{"formula": "TiNbFe4", "sg": "F-43m", "case": "neutral Fe-on-Nb antisite, 24-atom cell", "xc": "r2SCAN", "remark": "doubtful", "mean outward shift of the defect site's first shell of neighbours [Å]": -0.032, "largest shift of a host atom [Å]": 0.110}
{"formula": "magnesium cadmium zinc selenide MgCdZn2Se4", "sg": "P3m1", "xc": "r2SCAN", "calculated widest gap near the Fermi level [eV]": 1.633, "calculated gap between filled and empty levels [eV]": 1.633}
{"formula": "hafnium zirconium nitride HfZr2N", "sg": "R-3m", "case": "C substitutional on N, 1 of 7 replaced", "xc": "PBEsol", "substitution energy [eV]": 1.94}
{"formula": "Hg4SeSTe2", "sg": "C2", "xc": "LAK", "remark": "doubtful: it includes the strain energy of another functional's geometry", "energy of mixing from Hg2SeTe and Hg2STe in the I-42d structure [meV/atom]": 0.816}
{"formula": "zirconium gallium nitride Zr2GaN", "sg": "R3m", "case": "(11-20)-oriented surface, d_slab = 9.7 Å", "xc": "HSE06", "work function [eV]": 2.99}
{"formula": "lead selenide PbSe", "sg": "P-3m1", "case": "neutral Se vacancy, 36-atom supercell, Pb-rich conditions", "xc": "HSE06", "remark": "doubtful: it includes the strain energy of another functional's geometry", "formation energy [eV]": 1.10}
{"formula": "strontium gallium sulfide SrGa2S4", "sg": "I422", "xc": "PBEsol", "remark": "doubtful: two programs disagree under PBEsol", "volume [Å³/atom]": 22.9}
{"formula": "Hf2SSe3", "sg": "P2_1/m", "xc": "LDA", "remark": "doubtful: it includes the strain energy of another functional's geometry", "formation energy [eV/atom]": -1.41}